Computed values

Within r²SCAN, NbCrGa (space group Amm2) is found to have a mean Bader basin volume V_Bader of Nb of 16.5 Å³, a mean Bader basin volume V_Bader of Cr of 13.1 Å³ and a mean Bader basin volume V_Bader of Ga of 15.6 Å³.